First-principles data

[r²SCAN] Sr2GdNbO6 (P21/c): effective mass of holes at 2° to the c-axis = 3.2 m0, hole mass along the b-axis = 3.7 m0, hole effective mass at 2 degrees from the direction perpendicular to the bc plane = 4.3 m0
[r2SCAN+rVV10] ordered Ag2Se0.5S0.5 (I41md): in-plane (ab) hole effective mass = 0.89 m0, hole mass parallel to the c-axis = 1.3 m0
[r2SCAN+U] Mg2CrWO6 (P21/c): hole effective mass along a = 1.8 m0, hole mass along the b-axis = 1.9 m0, hole effective mass perpendicular to the ab plane = 3.9 m0
[r²SCAN] Ti2Pt2GaBi (I-42d): in-plane (ab) hole effective mass = 1.6 m0, hole mass parallel to the c-axis = 1.5 m0
[r2SCAN+U] Ba4YU3O12 (C2/m): hole mass along the b-axis = 6.5 m0, hole effective mass along a = 7.5 m0
[r2SCAN+U+rVV10] Na4AgVCl8 (Cmmm): hole mass parallel to the c-axis = 0.87 m0, hole mass along the b-axis = 41 m0
[r2SCAN+rVV10] RuOClF (Imm2): hole mass along the b-axis = 0.23 m0, hole effective mass along a = 17 m0, hole mass parallel to the c-axis = 41 m0
[r2SCAN+U] Ba2CaCuMo2F14 (C2/c): hole mass along the b-axis = 43 m0, hole effective mass along a = 48 m0
[r2SCAN+rVV10] Fr5RbH6 (C2/m): hole effective mass m_h* at 3° from [100] = 0.66 m0, effective hole mass along a direction tilted 3° from the normal to the a–b plane = 0.70 m0, hole mass along the b-axis = 0.72 m0
[r²SCAN] thallium dihydrogen arsenate (I-42d): in-plane (ab) hole effective mass = 3.5 m0, hole mass parallel to the c-axis = 3.9 m0
[r2SCAN+rVV10] LiMnP2S6 (C2): hole mass along the b-axis = 1.3 m0, effective hole mass along a direction tilted 5° from the normal to the a–b plane = 1.7 m0, hole effective mass m_h* at 5° from [100] = 4.5 m0
[r²SCAN] YTa3O9 (P1): m_h* at 16° from [10−1] = 5.8 m0, effective mass of holes at 17° to the ac-plane normal = 7.4 m0, m_h* at 21° from [101] = 12 m0
[r²SCAN] Ca2(SO3)2·H2O (Pbcn): hole effective mass along a = 4.9 m0, hole mass along the b-axis = 5.5 m0, hole mass parallel to the c-axis = 12 m0
[r2SCAN+rVV10] CoSeCl (P21/m): hole effective mass at 18 degrees from the direction perpendicular to the bc plane = 2.2 m0, hole mass along the b-axis = 3.3 m0, effective mass of holes at 18° to the c-axis = 4.8 m0
[r²SCAN] RbK2AgF4 (Cmcm): hole effective mass along a = 1.8 m0
[r²SCAN] Ba2ScTaS6 (R-3m): in-plane (ab) hole effective mass = 0.62 m0, hole mass parallel to the c-axis = 1.6 m0
[r2SCAN+rVV10] C27H33N3O5 (P1): hole mass m_h at 10° off the b-axis = 15 m0
[r2SCAN+rVV10] ordered Cs0.5Na0.5HgBr3 (R-3): in-plane (ab) hole effective mass = 2.6 m0
[r²SCAN] ScInS2 (P63/mmc): in-plane (ab) hole effective mass = 0.69 m0, hole mass parallel to the c-axis = 0.15 m0
[r2SCAN+U] langasite-type Ba3Co3(TeO6)(PO4)2: hole mass parallel to the c-axis = 23 m0
[r2SCAN+rVV10] InNpBr4 (C2/c): hole mass parallel to the c-axis = 3.1 m0, m_h* normal to the bc plane = 20 m0, hole mass along the b-axis = 22 m0
[r²SCAN] Rb3MnH5 (I4/mcm): in-plane (ab) hole effective mass = 1.7 m0, hole mass parallel to the c-axis = 1.4 m0
[r2SCAN+U] Cr4OF11 (P1): hole mass m_h at 9° off the b-axis = 43 m0
[r2SCAN+U] Cs2V4O9 (I-42d): in-plane (ab) hole effective mass = 13 m0
[r²SCAN] ZnPO3F (P-1): m_h* at 14° from [01−1] = 2.1 m0, hole effective mass m_h* at 14° from [100] = 2.6 m0
[r²SCAN] Ca2AlTaO6 (P4mm): in-plane (ab) hole effective mass = 4.2 m0, hole mass parallel to the c-axis = 1.7 m0
[r2SCAN+rVV10] Na2TlAg3Cl6 (C2/m): hole mass parallel to the c-axis = 0.41 m0, hole mass along the b-axis = 0.53 m0, m_h* normal to the bc plane = 8.1 m0
[r²SCAN] Sc4Hf3O12 (P-1): m_h* at 18° from [111] = 3.2 m0, m_h* at 9° from [11−1] = 4.7 m0, m_h* at 7° from [1−10] = 5.7 m0
[r²SCAN] SrBr2·2H2O (C2/c): effective mass of holes at 2° to the c-axis = 1.9 m0, hole mass along the b-axis = 3.8 m0, hole effective mass at 2 degrees from the direction perpendicular to the bc plane = 30 m0
[r2SCAN+rVV10] lanthanum diarsenide (P21/c): effective hole mass along a direction tilted 32° from the normal to the a–b plane = 0.34 m0, hole mass along the b-axis = 0.36 m0, hole effective mass m_h* at 32° from [100] = 4.3 m0
[r2SCAN+rVV10] C24H32Lu2O22 (P-1): hole effective mass m_h* at 5° from [100] = 3.0 m0, hole mass along the b-axis = 24 m0
[r²SCAN] ordered K1.5Na0.5SeO3 (P-3m1): in-plane (ab) hole effective mass = 14 m0, hole mass parallel to the c-axis = 7.7 m0